Calculated properties

Within r²SCAN+U, MnInF$_3$ in Pm-3m, cubic is found to have a formation energy of -2.46 eV per atom.
Within r2SCAN meta-GGA, Rh6Pt3Sn in R-3m is found to have a formation energy of -0.11 eV per atom.
Zr$_3$Bi$_2$P$_2$ in R-3m, rhombohedral was studied in r²SCAN+D4, where its formation energy equals -1.00 eV per atom.
Na8Mg9Al6SiP16 in Cm was studied in r2SCAN meta-GGA, where its formation energy equals -0.77 eV per atom.
calcium orthotellurate in R3, rhombohedral was studied in r2SCAN meta-GGA, where its formation energy equals -2.59 eV per atom.
Ag$_{11}$As in C2/m, monoclinic (spin-unpolarized) was studied in r2SCAN meta-GGA, where its formation energy equals 0.04 eV per atom.
Within r2SCAN meta-GGA, K$_2$CdZnP$_2$ in Pmmn, orthorhombic is found to have a formation energy of -0.53 eV per atom.
Within r²SCAN+rVV10, TaS3 in P21/m (no spin) is found to have a formation energy of -0.96 eV per atom.
Hf$_{12}$C$_8$As$_3$ in P6$_3$/mcm, hexagonal was studied in r2SCAN meta-GGA, where its formation energy equals -1.07 eV per atom.
V$_{32}$N$_3$ in P2/m, monoclinic was studied in r2SCAN meta-GGA, where its formation energy equals -0.29 eV per atom.
zirconium monochloride in R-3m, rhombohedral was studied in r²SCAN+rVV10, where its formation energy equals -1.59 eV per atom. Experiment gives it a formation enthalpy of -63 kcal/mol, or -1.37 eV/atom (single crystal, 298.15 K).
Ca$_2$Ta$_4$C$_5$ in P-3m1, trigonal was studied in r2SCAN meta-GGA, where its formation energy equals -0.46 eV per atom.